cubic ordered AlSb0.75As0.25 (space group P-43m), Au interstitial, alloy with ordered site occupancies / r2SCAN+rVV10 (remark: this charge state isn't settled) / net atomic charge of Au from Bader analysis, defect charge state +1 -0.93 e / net atomic charge of Au from Bader analysis, defect charge state -1 -1.38 e